DFT results

HLE16 run on ordered Ga₀.₆₂₅Al₀.₃₇₅Te₀.₁₂₅Se₀.₈₇₅ [P3m1], under biaxial strain of -2.25% in the (0001) plane finished: calculated electronic band gap = 1.15 eV
DFT (PBEsol) run on Hf₃VN [Pm3̄m] finished: B_0 = 174 GPa
MACE-MPA-0 (machine-learned potential) run on Ge₃S₅Te [P31m] (remark: doubtful: it includes the strain energy of another functional's geometry) finished: E_f = -0.13 eV atom⁻¹
MACE-MPA-0 (machine-learned potential) run on Y₃NiIn₂Al₃ [P6̄2m] finished: lowest optical phonon frequency at Γ (imaginary shown as negative) = 82.95 1/cm